Computed values

Crystal & Symmetry & Case & Functional & Remark & Result & experiment \\
\hline
Pt2CuCaO6 & Cmmm, orthorhombic & temperature: 300 & Boltzmann equation in the hybrid HSE06 & without scattering by spins & Tr(κ_ph)/3 at 300 K at the HSE06 level 45.6 W m-1 K-1; lattice thermal conductivity along the least conductive direction at 300 K (BTE, HSE06) 28.94 W m-1 K-1; anisotropy factor κ_lat(max)/κ_lat(min) at T = 300 K from the BTE with the HSE06 hybrid functional 2.42 & - \\
Ta16B15 & C2, monoclinic & - & r2SCAN & - & formation enthalpy -0.80 eV/atom & - \\
TeSeO4 & C2 & - & HSE06, of the electrons alone, at long wavelengths & - & n_max − n_min 0.497; optical index n 2.034 & - \\
YPr3N4 & I-43m, cubic & - & HSE06 & 4f levels left out & theoretical energy gap 0.62 eV & - \\
GaHg2CuTe4 & I-42m, tetragonal & temperature: 300 & Boltzmann equation in r2SCAN & without scattering by electrons & isotropic average of the lattice thermal conductivity at 300 K at the r2SCAN level 1.54 W m-1 K-1; κ_lat along the lowest-conductivity axis (T = 300 K, BTE, r²SCAN) 1.12 W m-1 K-1; κ_L anisotropy (max/min) at 300 K from the r²SCAN phonon BTE 1.55 & - \\
ZrSi2 & P42/nmc, tetragonal & (112)-oriented surface & r2SCAN & - & E_surf 1.74 J m⁻² & - \\
Ru4PrP12 & Im-3, cubic & - & r2SCAN & - & D_calc 5.77 g/cc; energy above the convex hull of competing phases 12 meV/atom; DOS at the Fermi level 0.25 per eV per atom & - \\
AgOCN & P21/m, monoclinic & - & rev-vdW-DF2 & - & D_calc 4.07 g/cc; energy above the convex hull of competing phases 258 meV/atom & density 4 g/cm³ (293 K) \\
ReMoS3Cl & P-1, triclinic & - & r2SCAN+rVV10 & - & magnetization M 0.00 μB/atom & - \\
orthorhombic Ni2BaP4 & - & - & r2SCAN & - & maximum zone-center phonon frequency without the nonanalytic correction 460 1/cm; minimum optical vibrational frequency 85 1/cm; frequency of Ba vibrating in phase with its periodic images 93 1/cm & - \\
Ir3Sn2Sb & P-62m & - & r2SCAN & - & G-modulus 70 GPa; Young's modulus E 184 GPa & - \\
B5CN4 & C2/m, monoclinic & - & r2SCAN & - & D_calc 2.20 g/cc; energy above the convex hull of competing phases 123 meV/atom; cohesive energy of the solid 6.77 eV/atom; DOS at the Fermi level 0.04 per eV per atom & - \\